| formula | space group | case | theory | remark | largest shift of a host atom [Å] |
|---|---|---|---|---|---|
| K2MnPI | Ima2 | neutral K self-interstitial, 30-atom host supercell | DFT-PBE | not the ground state | 2.640 |
| Cd2AlNbS6 | R3 | neutral Cd interstitial, 30-atom cell | DFT-PBE | - | 1.349 |
| Mo3TlTe3 (molybdenum thallium telluride) | P63/m | neutral interstitial C, 28-atom host supercell | DFT-PBEsol | - | 0.135 |
| CoGa2O4 (cobalt gallium oxide) | Fd-3m | neutral interstitial Li, 28-atom host supercell | DFT-PBE | - | 1.382 |
| PdAu | R-3m | neutral C interstitial, under +0.75% of biaxial strain in the (0001) plane ({111} on the underlying cubic axes), 32-atom cell | DFT-PBEsol | - | 0.075 |
| WCoSi4 | P4/mmm | neutral W interstitial, 24-atom cell | DFT-PBEsol | - | 0.409 |
| ordered Sn0.5Ge0.5O2 | P21/c | neutral vacancy on the O sublattice (next to 1 Ge and 2 Sn), 24-atom host supercell | DFT-PBE | doubtful | 0.528 |
| InGaZnO4 (indium gallium zinc oxide) | Imma | neutral O self-interstitial, 28-atom host supercell | DFT-PBEsol | - | 0.807 |
| cadmoselite (CdSe) | - | neutral interstitial O, 36-atom host supercell | DFT-PBEsol | - | 0.908 |
| CuRh2Se4 (copper rhodium selenide) | I41/amd | neutral Se self-interstitial, 28-atom host supercell | DFT-PBEsol | - | 1.316 |
| ordered Ga0.5Al0.5N | P3m1 | neutral Ga self-interstitial, 36-atom host supercell | DFT-PBE | - | 1.115 |
| Li16Nb2N8O | R-3 | neutral interstitial Cu, 27-atom host supercell | DFT-PBE | - | 1.105 |
| CoZnO3 (cobalt zinc oxide) | R-3 | neutral O self-interstitial, 40-atom host supercell | DFT-PBE | - | 0.860 |
| Pt-Ag-Zn compound Pt2AgZn | Pmmm | neutral interstitial H, biaxially strained by +1% in the (100) plane (tetragonal {100}), cell of 32 atoms | DFT-PBEsol | - | 0.073 |
| CdHgZnTe3 | Imm2 | neutral Te interstitial, 30-atom cell | DFT-PBE | - | 1.029 |
| TaWS3Te | P3m1 | neutral S self-interstitial, 24-atom host supercell | r2SCAN+rVV10 | - | 0.408 |
| Si | R-3m | neutral interstitial O, (111)-oriented, in-plane biaxial strain of -2%, supercell size 32 atoms | DFT-PBEsol | - | 0.415 |
| WMoSeTe3 | P3m1 | neutral O interstitial, 24-atom cell | rev-vdW-DF2 | - | 0.577 |
| Al3Ga3As4Bi2 | Cm | neutral As self-interstitial, 48-atom host supercell | DFT-r2SCAN | - | 2.059 |
| LaScNb2O8 (lanthanum scandium niobium oxide) | I-4 | neutral interstitial Cu, 24-atom host supercell | DFT-PBE | - | 0.185 |
| ScAlO3 (scandium aluminum oxide) | R3c | neutral interstitial H, 70-atom host supercell | DFT-r2SCAN | - | 0.168 |
| Sc2TiSiO7 | Cm | neutral O self-interstitial, 33-atom host supercell | DFT-PBE | - | 0.887 |
| In6P5As | C222 | neutral P self-interstitial, 24-atom host supercell | DFT-r2SCAN | - | 1.116 |
| ordered Hf0.5Zr0.5O2 | I41/a | neutral Zr self-interstitial, 24-atom host supercell | DFT-r2SCAN | - | 0.230 |